DFT results

Crystal, Space group, Case, Functional, Remark, Result
4H-SiC, -, "Fe dopant on a Si site, 4H polytype, charge +1, spin 3/2, on the hexagonal site of Si, about C3v symmetry, nucleus: C with 3 Si at 1.89 to 1.91 Å and 1 Fe at 1.95 Å, 1.95 Å from the atom with the most spin, mean of 3 alike", HSE06, the ground state is unsure, principal ¹³C hyperfine value (smallest in size) -2.04 MHz; principal ¹³C hyperfine value (middle in size) -5.13 MHz; principal ¹³C hyperfine value (largest in size) -17.8 MHz; core-polarization part of the isotropic ¹³C hyperfine coupling 6.23 MHz
Si(001)-2×1 with all other surface sites capped by H, -, "band of the antisymmetric Si-H stretch of SiH2 bonded to Cl and Sn (one mode per cell) at the reacting site after the step SiH2Cl2(g) → SiH2Cl* + Cl* (at the two atoms of one dimer (bare Si and bare Sn)), 2.4 nm² supercell", rev-vdW-DF2, the product may have lower forms, harmonic wavenumber 2153 cm-1
"gadolinium and cerium co-doped monoclinic Hf0.5Zr0.5O2 (P21/c) on 6.25% and 3.12% of cation sites respectively, with 1.56% of O sites vacant for charge compensation", -, "fully relaxed, single Zr15Hf14Gd2CeO63 SQS", r2SCAN+rVV10, -, effective coordination number of Ce 6.3; mean bond length of Ce 2.255 Å; effective coordination number of O 3.4; mean bond length of O 2.142 Å
"freestanding (101)-oriented ZrO2 thin film 8 cation layers thick, cut from the ferroelectric orthorhombic Pca2_1 phase", -, "polarization along c, H2O adsorbed on both sides, 3 per side per 37 Å² surface cell", r2SCAN+rVV10, not checked against measurements; includes the effect of the field from its faces' net charge; it may have no barrier to the lower form; only metastable, excess stress per face along the cell's 5.06 Å edge (positive if tensile) -0.96 N/m; excess stress per face perpendicular to the cell's 5.06 Å edge (positive if tensile) -0.70 N/m; magnitude of the shear excess stress per face along the cell's 5.06 Å edge 0.50 N/m
Si–Si bond cleavage in the silicon cluster model Si(SiH3)2(OH)-SiH3 by aqueous HO2⁻ with the O–O bond left intact, -, "3 additional explicit H₂O, etchant at 1 mol L⁻¹, associative reaction path", LC-ωPBE-D3(BJ)/SMD//B3LYP-D4, this method missed its lab check, "Gibbs energy of the reactant complex relative to the separated reactants (25 °C) -14.9 kJ/mol; Gibbs energy of the first transition state relative to the separated reactants (Si-O forms, 25 °C) 25.0 kJ/mol; Gibbs energy of the first intermediate relative to the separated reactants (adduct, 25 °C) 16.9 kJ/mol; Gibbs energy of the second transition state relative to the separated reactants (Si-Si breaks, 25 °C) 54.3 kJ/mol; Gibbs energy of the second intermediate relative to the separated reactants (with the bond broken and a new group on the center, 25 °C) 37.7 kJ/mol; Gibbs energy of the third transition state relative to the separated reactants (H transfer, 25 °C) 38.4 kJ/mol"
α-cristobalite SiO2(101) with 4.9 single Si-OH groups per nm², -, "reaction O-TaCl4* + Si2H6 → O-TaHCl3* + SiH2(SiH3)Cl (ligand swap with a co-reactant; following O-H* + TaCl5 → O-TaCl4* + HCl; the grafted Ta is bonded to one O and one OH of the surface), surface cell area 1.63 nm²", ωB97M-V//r2SCAN+rVV10, not checked against measurements, "adsorption energy before reaction (negative if bound) -0.51 eV; reaction energy (from the separated reactants to the separated products) 0.58 eV; reaction energy (from the separated reactants to the separated products, at the best site found) 0.42 eV; reaction energy (from the separated reactants to the adsorbed products, before desorption) 0.09 eV; desorption energy of the gaseous product 0.49 eV"
"ZrO2:Cr (Pca2₁, 6.25% cation-site substitution, 1.56% of O sites vacant for charge balance)", -, "zero stress, one Zr30Cr2O63 SQS supercell, best unconstrained minimum-energy path found for switching 32 f.u.", r2SCAN, not checked against measurements; the saddle is unconfirmed, switching barrier 26.2 meV per formula unit
gaseous Rh(O2CH), -, name: (formato)rhodium, binary-encounter-Bethe (BEB) theory on Hartree-Fock orbitals with an ωB97M-V threshold, not checked against measurements; Hartree-Fock's electronic state may differ from DFT's, peak total electron-impact ionization cross section 10.5 Å²; electron energy at the peak of the ionization cross section 88 eV
hydroxylated alpha-phase Al2O3 (0001) with 15.3 × 10¹⁴ bridging OH groups per cm², -, "Hf atom (bonded to 4 I, and to 3 O of the surface) of intact adsorbed HfI4, surface coverage 0.73 nm⁻²", HSE06 ΔSCF on r2SCAN+rVV10 geometries, "its lab check passed, but had no case like this; its calibration, in a metal, may not carry over; less sure for a transition metal in a compound", "core-level Hf 4f7/2 binding energy (from the vacuum level of the adsorbate-free surface, calibrated to one measured line) 21.25 eV"
beta-Si3N4, "P63/m, hexagonal", "interstitial O atom, charge -1, spin 1/2, about Cs symmetry, nucleus: N with 3 Si at 1.70 to 1.77 Å, 2.52 Å from the atom with the most spin, mean of 2 alike", r2SCAN on HSE06 geometries, this charge is never the stable one, quadrupole coupling eQVzz/h of ¹⁴N -2.54 MHz; net spin on the atom (in its Voronoi cell) -0.002 electrons
InGaZnO4 in the amorphous state, -, "reaction Zn-O + H2O → Zn-OH + H-O of one molecule with one Zn-O bond, at one 1.98 Å bond picked as typical, with the attacked Zn bonded to 4 O, and the leaving O to 3 Zn and 1 In at angles of 86°, 109° and 114° to the bond, in the product", r2SCAN+rVV10, a learned potential made the glass; other bonds change too; the molecule falls apart with no barrier, Bader charge of the attacked Zn 1.28 e; Bader charge of the leaving O -1.30 e; Bader charge of the molecule's O -1.29 e; Bader charge of the transferred H 0.63 e
Sn_Si substitutional defect at the (112) symmetric [1-10]-tilt grain boundary in C11b MoSi2, -, one solute per 0.82 nm² of boundary area, RPBE, not checked against measurements, Rice-Wang change in the work of separation per solute atom (negative if embrittling) (solute at its most stable site on either fracture surface) -1.29 eV